Q: What does r2SCAN+rVV10 give for the reaction BCl3 → BCl2* + Cl* (dissociative adsorption) on bare siloxane-terminated α-quartz SiO₂(0001) (1.44 nm² cell)?
A: The change in zero-point energy from the adsorbed initial state to the transition state is 0.00 eV, the ZPE contribution to the barrier height measured from the separated reactants is 0.01 eV and the ZPE(adsorbed pre-reaction complex) − ZPE(separated reactants) is 0.01 eV.

Task: estimate the r²SCAN result for a free-standing 1.98 nm diameter [110] nanowire of Al in Fm-3m (55 atoms per repeat, 300 K, current along the wire) (remark: not checked against measurements).
Answer: conductance in the ballistic limit 36.2 G₀, ballistic conductance normalised to cross-sectional area 0.907 ×10¹⁵ S/m², ballistic conductance per area normalized to the bulk value 0.660 and conductivity normalised by its bulk value at the same constant τ 0.385

Q: What does r²SCAN give for a Va_Nb center in columbium (Nb) (in the lowest form on its migration path) (remark: the same calculation in PBEsol missed its lab check)?
A: The relaxation volume is -7.7 Å³.

Task: estimate the ωB97M-V//ωB97X-D3(BJ) result for the gas-phase dissociation SiClI2⁺ → SiI2 + Cl⁺ (remark: not checked against measurements).
Answer: energy change on dissociation at 0 K 8.50 eV

Task: estimate the r2SCAN+rVV10 result for a short-circuited WSi₂(001)/Hf₀.₅Zr₀.₅O₂(001)/WSi₂(001) capacitor with a ferroelectric Pca2_1 film and Si-terminated electrodes (8 cation planes thick, ordered alloy, tetragonal WSi2 strained to fit the film, abrupt single-domain model, polarization counted from cubic fluorite, at the interface that the polarization points away from) (remark: not checked against measurements).
Answer: 2D density of Hf(film)···Si(electrode) close contacts 3.8 per nm², shortest Hf(film)–Si(electrode) distance 2.77 Å, mean separation of film Hf and electrode Si atoms in contact across the interface 3.07 Å, 2D density of Zr(film)···Si(electrode) close contacts 7.6 per nm², shortest Zr(film)–Si(electrode) distance 2.85 Å and mean separation of film Zr and electrode Si atoms in contact across the interface 3.23 Å

Q: What does transition-state theory on optB88-vdW//r2SCAN+rVV10 give for the reaction Mo(PhEt)2 → Mo(PhEt)* + PhEt* (Mo(PhEt)2 = bis(ethylbenzene)molybdenum) at a full inhibitor layer of butanal (bound by butanal → C4H7O* + ½ H2; 5.9 per nm²) on clean Mo(110) (1.54 nm² cell, gas at 10 Pa) (remark: not checked against measurements; a surface atom is drawn up, over an unknown barrier; from a constrained structure, not a true saddle; the final products' energy is unknown; with estimated vibrations)?
A: The log10 of the net turnover frequency in s⁻¹ at 150 °C, neglecting competing reactions is -91.1, the log10 of the net turnover frequency in s⁻¹ at 250 °C, neglecting competing reactions is -73.9 and the log10 of the net turnover frequency in s⁻¹ at 350 °C, neglecting competing reactions is -62.2.

Q: What does r2SCAN+rVV10 give for the reaction 1/2 O2(g) → O(surface) on NiAl (110) surface, bare before adsorption, with 8.7 × 10¹⁴ O atoms/cm² adsorbed (0.92 nm² cell) (remark: this method missed its lab check; a rebuilt layer, which a real surface needn't reach; r2SCAN+rVV10's magnetism here may be an artefact)?
A: The average reaction energy from zero to this coverage is -3.81 eV and the mean energy change of the reaction on going from 4.3 nm⁻² to this coverage is -3.96 eV.

Q: What does LAK on r2SCAN geometries give for germanium (space group Fd-3m) substitutionally doped with bismuth to 3.4×10²⁰ atoms/cm³ (0.781 atomic percent) (periodic array of neutral dopants, at the undoped r2SCAN lattice, no spin-orbit coupling, conduction band edge taken at L) (remark: the same calculation in HSE06 missed its lab check; the sampled k-points may miss some valleys)?
A: The Fermi energy measured from the top of the valence band is 0.976 eV and the optical band gap widening is 0.212 eV.